Computed values

Compound; Symmetry; Case; Functional; DOS near EF (about ±0.4 eV) [states/eV per atom]
Pt2NiCuAl6; Cm; point defect Zn_Pt (next to 8 Al, 2 Cu and 1 Pt), 1 in 6; MS-PBEl; 0.205